compound & space group & system & theory & electronic permittivity, as AMSET was given it \\
\hline
SnS & Pnma & - & perturbation theory (r2SCAN) & 12.4 \\
Bi$_4$Te$_5$S & R-3m & temperature: 600, bands: hse06, carriers: holes, doping: 19 & perturbation theory (r2SCAN) & 20.6 \\
germanium diselenide & I-42d & - & perturbation theory (r2SCAN) & 6.5 \\
lapieite (NiCuSbS$_3$) & - & - & perturbation theory (r2SCAN) & 19.6 \\